C in place of As at the interface of In0.5Al0.5As on In0.5Ga0.5As(001), 1.44×10¹⁴ per cm² / r²SCAN / segregation energy (from the interior of In0.5Ga0.5As) -0.20 eV / segregation energy (from the interior of In0.5Al0.5As) -0.06 eV / partition energy (inside In0.5Al0.5As less inside In0.5Ga0.5As) -0.15 eV
Sn substituting for Si at the C49-TiSi2(131)/Si(111) interface, 0.65×10¹⁴ atoms/cm² / r²SCAN (remark: a nearly equal site gives another shift; an idealized interface; this method failed its lab check) / segregation energy (from the interior of Si) -0.35 eV / segregation energy (from the interior of C49-TiSi2) -1.06 eV / shift of the electron barrier (doped less clean) -0.09 eV
substitutional Se on the Ge site at the GaAs/Ge(110) interface, 1.46×10¹⁴ atoms/cm² / r²SCAN / segregation energy (from the interior of Ge) -0.30 eV / shift of the band offsets (GaAs less Ge) 0.39 eV
interstitial Cl at the Mo(110)/4H-SiC(0001) interface, 1.22×10¹⁴ atoms/cm² / HSE06 (remark: another sort of site lies lower; the contact is strongly strained; an idealized interface; the same calculation in r2SCAN failed its lab check on Si and Ge) / segregation energy (from the interior of Mo) -4.97 eV